Computed values

When Cd on Si's site in diamond cubic Si [Fd-3m] (charge +1, spin 3/2, about Td symmetry, nucleus: Cd with 4 Si at 2.58 Å, part of the defect and with the most spin) is calculated with HSE06 (remark: the isotropic part lacks core polarization), the A_iso(¹¹¹Cd) is 185 MHz and the axial hyperfine parameter b of ¹¹¹Cd (defined by A∥ = a + 2b) is 0.00 MHz.